TaWMo$_2$P$_4$ (P3m1); DFT (r2SCAN); a-axis lattice constant: 3.254 Å; c lattice constant: 12.88 Å
LiMoS2 (P-1); DFT (r2SCAN); a-axis lattice constant: 6.263 Å; b lattice parameter: 6.645 Å; c lattice constant: 6.775 Å
AgAl$_5$ (P4/mmm), cadmium replacing aluminum (CdAl) (site 1 of 3), site fraction 1/20; DFT (r2SCAN); a-axis lattice constant: 2.888 Å; c lattice constant: 11.86 Å; ⟨d$_{NN}$⟩ (dopant site, 12-fold coordination): 2.893 Å; relative change in mean atomic volume: 1.859 %
rock-salt TiN (Fm-3m), Sb substituting for Ti, 1 in 27; DFT (r2SCAN); a-axis lattice constant: 4.261 Å; ⟨d$_{NN}$⟩ (dopant site, 6-fold coordination): 2.128 Å; relative change in mean atomic volume: 1.505 %
LaCuS$_2$ (P2$_1$/c), antimony replacing sulfur (SbS) (3-fold site), site fraction 1/16; DFT (r2SCAN); a-axis lattice constant: 6.564 Å; b lattice parameter: 7.478 Å; c lattice constant: 7.101 Å; ⟨d$_{NN}$⟩ (dopant site, 3-fold coordination): 2.593 Å; relative change in mean atomic volume: 4.311 %
Y$_4$Au$_3$Zn (P4/mmm); DFT (r2SCAN); a-axis lattice constant: 3.590 Å; c lattice constant: 14.22 Å; density: 9.164 g cm⁻³; nearest-neighbor distance averaged over all atoms: 3.086 Å; Au–neighbour distance averaged over the 8 closest atoms: 3.103 Å
IrCo$_5$ (Cm); DFT-PBEsol; a-axis lattice constant: 9.164 Å; b lattice parameter: 2.543 Å; c lattice constant: 5.927 Å; density: 12.11 g cm⁻³; nearest-neighbor distance averaged over all atoms: 2.447 Å; conventional-cell β: 104.8 deg
Hf$_2$FePdCu$_2$Al$_2$ (Pmm2); DFT (r2SCAN); a-axis lattice constant: 4.371 Å; b lattice parameter: 4.371 Å; c lattice constant: 6.288 Å
SrMoF6 (Fm-3m), Cl substituting for F, 1 in 24; DFT-PBEsol; a-axis lattice constant: 8.655 Å; average distance from the dopant atom to the nearest neighboring atom: 2.365 Å; relative change in mean atomic volume: -1.390 %
2H-tungsten(IV) selenide, aluminum replacing tungsten (AlW), site fraction 1/8; r2SCAN+D3(BJ); a-axis lattice constant: 3.338 Å; c lattice constant: 12.94 Å; ⟨d$_{NN}$⟩ (dopant site, 6-fold coordination): 2.528 Å; relative change in mean atomic volume: 1.474 %
BeSnPAs (Cc), boron replacing beryllium (BBe), site fraction 1/8; DFT (r2SCAN); a-axis lattice constant: 7.773 Å; b lattice parameter: 7.833 Å; c lattice constant: 6.666 Å; ⟨d$_{NN}$⟩ (dopant site, 4-fold coordination): 2.070 Å; relative change in mean atomic volume: -1.363 %
MgIn$_2$As$_2$ (P6$_3$/mmc); DFT (r2SCAN); a-axis lattice constant: 4.070 Å; c lattice constant: 17.32 Å; density: 5.396 g cm⁻³; nearest-neighbor distance averaged over all atoms: 2.724 Å; minimum distance between any two atoms: 2.693 Å
Ga$_4$N$_3$P (Pm); DFT (r2SCAN); a-axis lattice constant: 5.488 Å; b lattice parameter: 3.344 Å; c lattice constant: 5.836 Å
Hf$_3$Zn$_3$N (Fd$\bar{3}$m), silver replacing zinc (AgZn) (6-fold site), site fraction 1/12; DFT (r2SCAN); a-axis lattice constant: 11.97 Å; ⟨d$_{NN}$⟩ (dopant site, 6-fold coordination): 2.618 Å; relative change in mean atomic volume: 0.792 %
Cr$_3$Ru (P4/mmm), tungsten replacing chromium (WCr) (13-fold site), site fraction 1/24; DFT-PBEsol; a-axis lattice constant: 2.854 Å; c lattice constant: 5.882 Å; ⟨d$_{NN}$⟩ (dopant site, 13-fold coordination): 2.678 Å; relative change in mean atomic volume: 1.351 %
CdSn$_2$Te$_3$ (I4/mmm), bismuth replacing tin (BiSn), site fraction 1/10; DFT (r2SCAN); a-axis lattice constant: 4.447 Å; c lattice constant: 18.85 Å; ⟨d$_{NN}$⟩ (dopant site, 6-fold coordination): 3.154 Å; relative change in mean atomic volume: 0.653 %